We ran HSE06 on r2SCAN geometries on an O atom (bonded to 1 Ga and 3 Zn; to 1 Ga and 2 Zn without the defect; 3.34 Å from the defect) at interstitial H (charge +1; as a hydroxyl; nearest metals Zn at 2.3 Å, Zn at 2.4 Å, Ga at 2.6 Å, Zn at 2.7 Å and Zn at 3.1 Å) in non-crystalline Ga-Zn oxide of metal composition Ga:Zn = 1:2 (remark: such values missed their lab check; a learned potential made the glass; includes a lasting rearrangement of the glass) and found that its electric quadrupole coupling constant C_Q of the O-17 nucleus is 4.27 MHz.
When an O atom (bonded to 2 In, 1 Ga and 1 Zn; 2.91 Å from the defect) at an O vacancy holding one H (charge -1; as H on metal; the missing O was bonded to 1 In, 1 Ga and 1 Zn; nearest metals Zn at 1.7 Å, In at 1.9 Å, Ga at 2.3 Å, Ga at 2.6 Å and Ga at 3.1 Å) in InGaZnO4 in the amorphous phase is calculated with HSE06 on r2SCAN geometries (remark: such values missed their lab check; a learned potential made the glass; it may ionize in a larger cell; metals trap two of the electrons, and in HSE06 such forms are almost never as stable as charge +1), the electric quadrupole coupling constant C_Q of the O-17 nucleus is -1.67 MHz.
We ran r²SCAN on an O atom (bonded to 3 Ga; 2.66 Å from the defect) at an O vacancy holding one H (charge +1; as H on metal; the missing O was bonded to 2 Ga and 1 Zn; nearest metals Ga at 1.8 Å, Ga at 2.2 Å, Zn at 2.4 Å, Ga at 2.9 Å and Ga at 3.1 Å) in non-crystalline Ga-Zn oxide of metal composition Ga:Zn = 5:1 (remark: such values missed their lab check; a learned potential made the glass) and found that its electric quadrupole coupling constant C_Q of the O-17 nucleus is 5.48 MHz and its quadrupole asymmetry parameter η is 0.33.
We ran r2SCAN with semicore states on an O atom (bonded to 3 In and 1 Zn at 1.97 to 2.29 Å) in non-crystalline In-Zn oxide of metal composition In:Zn = 5:1 (pristine, quenched model 5) (remark: such values missed their lab check; a learned potential made the glass) and found that its electric quadrupole coupling constant C_Q of the O-17 nucleus is 0.93 MHz.